Calculated properties

When rhombohedral Zn3Sr3Si2Ge (R32, No. 155) is calculated with HSE, the density of states within about 0.4 eV of the Fermi level is 0.243 states/eV per atom, the shear modulus (Hill average) is 38.00 GPa, the Young's modulus (Hill average) is 91.10 GPa, the highest zone-centre vibration of the computed cell is 307.9 cm⁻¹, the energy of mixing from SrZnSi and SrZnGe in the P-6m2 structure is -0.105 meV/atom and the Poisson's ratio (Hill average) is 0.199.
We ran rev-vdW-DF2 on substitutional Zn on the Cu site (site 2 of 2) in hexagonal CuSr (P6_3/mmc, No. 194) (1 of 16 replaced) (remark: doubtful: it includes the strain energy of another functional's geometry) and found that its substitution energy is -0.18 eV.
We ran SG4 on substitutional F on the O site in rhombohedral In6O (R-3m, No. 166) (1 of 4 replaced) (remark: doubtful) and found that its density of states within about 0.4 eV of the Fermi level is 0.433 states/eV per atom.
We ran MACE-MPA-0 (machine-learned potential) on Bi substituting for Sn (site 2 of 4) in SnGe2 (Pmm2) (1 in 8) and found that its substitution energy is 0.43 eV.
We ran PET-MAD-S 1.6+D3(BJ) (machine-learned potential) on Ca2Sn2SeS3 (I4/mmm) and found that its transverse speed of sound in a polycrystal is 2.689 km/s and its elastic Debye temperature is 307.7 K.
We ran HSE12s on an isolated sheet of monoclinic Mo3WTaS10 (Cm, No. 8) (2-layer) and found that its calculated band gap is 0.00 eV.
We ran HSE on substitutional Cd on the Ga site (site 2 of 5) in trigonal AlGa5AsSb5 (P3m1, No. 156) (1 of 15 replaced) and found that its calculated gap between filled and empty levels is 0.000 eV.
We ran PET-OMat-S (machine-learned potential) on orthorhombic BiPdCa (Pnma, No. 62) and found that its volume is 24.8 Å³/atom.
We ran PBEsol+DMFT on rhombohedral Pt2CoRh (R-3m, No. 166) and found that its largest lasting moment of a d shell in the paramagnet is 1.149 μB, its largest instantaneous moment of a d shell is 1.719 μB and its mass enhancement of the quasiparticles is 2.051.
When the (100) face of monoclinic AgYS2 (P2/m, No. 10) (6.5 Å slab) is calculated with N12 (remark: doubtful: it includes the strain energy of another functional's geometry), the surface energy is 0.27 J/m2.
We ran r²SCAN on triclinic W2Ca3BaO6F8 (P1, No. 1) (remark: doubtful: it includes the strain energy of another functional's geometry) and found that its energy of mixing from Ba2WO3F4 and Ca2WO3F4 in the Cc structure is -19.03 meV/atom.
We ran optB88-vdW on trigonal RhIr2 (P-3m1, No. 164) and found that its density of states within about 0.2 eV of the Fermi level is 1.020 states/eV per atom and its mean Fermi velocity is 6.160 10⁵ m/s.
We ran GGA-PBEsol on triclinic W6Lu3LaO24 (P1, No. 1) and found that its mean electron mass is 2.93 m_e.
We ran HSE on the (100) face of monoclinic MoW4Si10 (C2/m, No. 12) (8.3 Å slab) and found that its density of states within about 0.2 eV of the Fermi level is 0.232 states/eV per atom.
When the (100) surface of Cs2HgClBr3 (Immm) (5.4 Å film) is calculated with PET-OMAD-S+D3(BJ) (machine-learned potential), the surface energy is 0.23 J/m2.
When substitutional Li on the Cu site (next to 3 Ag and 9 Cu) in trigonal CuAgCo2 (P3m1, No. 156) (doped with 11.1% lithium) is calculated with GGA-PBEsol, the density of states within about 0.4 eV of the Fermi level is 0.776 states/eV per atom, the spin polarisation near the Fermi level is -54.19 %, the net spin moment of the cell is 28.96 μB and the largest spin moment on one atom is 1.700 μB.
We ran GGA-PBEsol on V substituting for Pd in PdAl (P213) (3.12% V) (remark: doubtful) and found that its density of states within about 0.4 eV of the Fermi level is 0.264 states/eV per atom.
We ran GGA-PBEsol on tetragonal Cu2SrSiS4 (I-42m, No. 121) and found that its shear modulus (Hill average) is 21.72 GPa, its Young's modulus (Hill average) is 58.71 GPa, its elastic constant C11 is 118.3 GPa, its elastic constant C12 is 77.88 GPa and its elastic constant C13 is 58.37 GPa.
We ran HSE on V8AlGe2 (C2/m) and found that its calculated band gap is 0.00 eV.
We ran WC on the (001) face of orthorhombic CdInBr3 (Pnma, No. 62) (15.1 Å slab) and found that its calculated band gap is 1.87 eV.
We ran GGA-PBEsol on a neutral Pd-site vacancy (site 3 of 5) in tetragonal SnPd14Sb (P4/mmm, No. 123) (32-atom host supercell, chemical potentials taken from the elemental phases) and found that its defect formation energy is 0.64 eV.
We ran GGA-PBEsol on a neutral Fe-site vacancy in tetragonal NiRhFeMo (I-4m2, No. 119) (36-atom host supercell, chemical potentials taken from the elemental phases) and found that its defect formation energy is 1.65 eV.
We ran r²SCAN on cubic GaFe4Sc (F-43m, No. 216) and found that its lattice constant a is 6.921 Å.
When a neutral Pb vacancy (site 2 of 3) in Pb3SnSSe3 (R3m) (32-atom cell, from the pure elements) is calculated with GGA-PBEsol, the defect formation energy is 1.71 eV.